Calculated properties

PET-OMat-S (machine-learned potential) predicts that Ni2Ru2Co in I4mm, No. 107 has a shear modulus (Hill average) of 110.9 GPa, a Young's modulus (Hill average) of 282.6 GPa, an elastic constant C11 of 358.7 GPa, an elastic constant C12 of 114.1 GPa, an elastic constant C13 of 165.8 GPa and an elastic constant C33 of 275.8 GPa. MACE-MPA-0 (machine-learned potential) predicts that NiPdPtFe in P2/m, No. 10 has a lowest optical phonon at the zone centre (negative if imaginary) of 69.42 cm⁻¹. DFT-r2SCAN gives BaMo2O4 in I41/amd a largest spin moment on one atom of 2.294 μB. DFT-r2SCAN predicts that Hg3SSe2 in P3m1, No. 156 has an energy of formation of -0.22 eV/atom. DFT-r2SCAN predicts that Pd6ZnHf in P4/mmm, No. 123 has a density of 12.05 g/cm³, a mean distance to the nearest neighbour of 2.745 Å, a lattice constant a of 3.951 Å, a lattice constant c of 15.58 Å and a mean distance from the Zn site to its 12 nearest neighbours of 2.763 Å. GFN1-xTB (tight binding) gives SnGe2Si5 in Pmm2 a calculated band gap of 0.00 eV. HSEsol gives MnRaSeO6 in P312, No. 149 (at 6 GPa) a calculated band gap of 3.23 eV. PET-OMat-S (machine-learned potential) gives LaMg2Eu in Fm-3m, No. 225 a shear modulus (Hill average) of 13.89 GPa, a Young's modulus (Hill average) of 35.53 GPa, an elastic constant C11 of 32.68 GPa, an elastic constant C12 of 23.92 GPa, an elastic constant C44 of 28.53 GPa and a Poisson's ratio (Hill average) of 0.279. PBEsol+D3(BJ) predicts that Be2F3I in Cm (+1.5% uniaxial strain along [010]) has a calculated band gap of 4.83 eV. DFT-r2SCAN predicts that ScTe in P63/mmc, No. 194 (-1% biaxial strain in the (0001) plane) has a strain normal to the (0001) plane of 1.064 %. DFT-r2SCAN predicts that RhSr2H5 in I4mm, No. 107 has a volume of 13.8 Å³/atom. PBEsol+DMFT gives TiCr2 in Fd-3m a calculated band gap of 0.00 eV.